Calculated properties

compound; symmetry; system; functional; theoretical E_gap [eV]
AsClInSc; R3m, no. 160; at p = 4 GPa; rev-vdW-DF2; 1.1